We ran rev-vdW-DF2//r2SCAN+rVV10 on EtOH adsorbed on hydroxylated monoclinic ZrO2(001), with 7.5 bridging OH per nm² (coverage 0.93 per nm², intact) (remark: not checked against measurements) and found that its E_ad (negative values indicate attraction to the surface) is -1.00 eV. We ran RPBE//rev-vdW-DF2 on RuF5 adsorbed on Ru(0001) precovered with 7.9 NH per nm² (1.02 nm² cell) (remark: the same calculation in rev-vdW-DF2 missed its lab check on clean surfaces; the layer rearranges into a higher form than its reference, and a lower one may exist) and found that its adsorption energy, with more negative values meaning stronger binding is -2.07 eV and its shift in adsorption energy vs. the clean surface (positive if weaker) is 0.75 eV. When CH3N(CH3)CH2CHNCH3 adsorbed on the Al-terminated Ni2Al3(10-11) surface is calculated with RPBE//rev-vdW-DF2 (remark: the same calculation in rev-vdW-DF2 missed its lab check), the adsorption energy, with more negative values meaning stronger binding is -1.58 eV and the formation energy w.r.t. CH4(g) + NH3(g) + H2(g) is 5.39 eV. We ran ωB97M-V//r2SCAN+rVV10 on MeOH adsorbed on bare anatase TiO2(001) (coverage 0.78 per nm², intact) (remark: the real surface's reconstruction is left out; the surface is metastable, as it has a lower form; at best metastable, as a reacted form is lower in r2SCAN+rVV10) and found that its E_ad (negative values indicate attraction to the surface) is -1.09 eV. We ran r2SCAN+rVV10//rev-vdW-DF2 on SiH4 adsorbed on Ir(111) precovered with 1.9 hfac per nm² (1.61 nm² cell, hfac: hexafluoroacetylacetonate) (remark: the same calculation in rev-vdW-DF2 missed its lab check on clean surfaces; it may split as it lands) and found that its adsorption energy, with more negative values meaning stronger binding is -0.31 eV. When iPrOH adsorbed on bare monoclinic HfO2(001) (coverage 0.95 per nm², intact) is calculated with HSE06-D3//r2SCAN+rVV10 (remark: the surface is metastable, as it has a lower form; at best metastable, as a reacted form is lower in r2SCAN+rVV10; a bond of the surface opens), the E_ad (negative values indicate attraction to the surface) is -2.40 eV. When MoI4 on Zn/Mo(110) at an Zn precoverage of 14.3 atoms/nm² (1.12 nm² cell) is calculated with rev-vdW-DF2 (remark: this method missed its lab check on clean surfaces), the adsorption energy, with more negative values meaning stronger binding is -2.90 eV. We ran rev-vdW-DF2 on AlCl3 adsorbed on Al-terminated RuAl(100) precovered with 1.9 chd per nm² (1.61 nm² cell, chd: 1,3-cyclohexadiene) (remark: this method missed its lab check on clean surfaces) and found that its adsorption energy, with more negative values meaning stronger binding is -2.70 eV. We ran r2SCAN+rVV10//rev-vdW-DF2 on the NHNH/Rh(100) adsorption system (remark: the same calculation in rev-vdW-DF2 missed its lab check) and found that its adsorption energy, with more negative values meaning stronger binding is -3.47 eV and its reaction energy of formation from gaseous NH3 and gaseous H2 is 0.11 eV. We ran rev-vdW-DF2 on Al(C2H5)3 adsorbed on Al/Ni-terminated NiAl(110) precovered with 3.0 (EtCp) per nm² (1.64 nm² cell) (remark: this method missed its lab check on clean surfaces; it may split as it lands) and found that its adsorption energy, with more negative values meaning stronger binding is -1.11 eV. When octafluorocyclobutane adsorbed on hydroxylated bixbyite In2O3(111), with 3.4 bridging OH per nm² (coverage 0.56 per nm², intact) is calculated with r2SCAN+rVV10 (remark: not checked against measurements), the E_ad (negative values indicate attraction to the surface) is -0.55 eV. We ran optB88-vdW//rev-vdW-DF2 on Si-terminated NbSi2(10-12) with 5.2 Cl per nm² preadsorbed plus a further adsorbed Cl atom (1.53 nm² cell) (remark: the same calculation in rev-vdW-DF2 missed its lab check on clean surfaces) and found that its adsorption energy, with more negative values meaning stronger binding is -3.48 eV and its shift in adsorption energy vs. the clean surface (positive if weaker) is 0.19 eV.